Compound, Space group, Method, Result, experimental value
CuTe2F, "P2_1/c, #14", optB86b-vdW, density 5.82 g/cm³; energy above competing phases 136 meV/atom, -
VTe (vanadium monotelluride), "P6_3/mmc, #194", HSE06, calculated band gap 1.4 eV, -
Ba2LaGaS5, Pbcm, r2SCAN, calculated band gap 2.4 eV, -
MnWN2, R3m, "r²SCAN, by a search for non-collinear orders", net moment with spins free to turn 0.00 μB per formula unit, -
Ca3ScTiO6, R-3c, HSE06, calculated band gap 2.0 eV, -
Fe2Ni3Mg3O9, "P31m, #157", r²SCAN+U, net magnetic moment 0.2 μB/atom, -
ordered Cs0.25Rb0.75Au, "R-3m, #166", HSE06, calculated band gap 0.6 eV, -
B4 magnesium selenide, -, diffusion Monte Carlo on cohesion (with LDA's fixed nodes), cohesive energy by diffusion Monte Carlo 3.56 eV per atom, MgSe (phase not stated): cohesive energy = 662 kJ/mol (heats of formation)
CuRh2Mo, "P2_1/m, #11", r2SCAN, volume 14 Å³/atom, -
TiPt2SiS6, "Pm, #6", r²SCAN+rVV10, volume 21 Å³/atom, -
CoGeMoSe6, P1, r²SCAN+rVV10, formation energy -0.4 eV/atom, -
GeV2S4, "Fd-3m, #227", r2SCAN, calculated band gap 0.0 eV, -
Co5Ti7B6, "P6/mmm, #191", r2SCAN, volume 11 Å³/atom, -
AgBaP, "P6_3/mmc, #194", HSEsol, calculated least direct gap 1.18 eV; calculated band gap with spin-orbit coupling 0.63 eV; density 6.06 g/cm³; energy above competing phases -81 meV/atom, -
CuCoF3, R-3c, r²SCAN+U, density 5.18 g/cm³; energy above competing phases 177 meV/atom, -
VNbO5, "P4_2/m, #84", r2SCAN, shear modulus 38 GPa; Young's modulus 90 GPa, -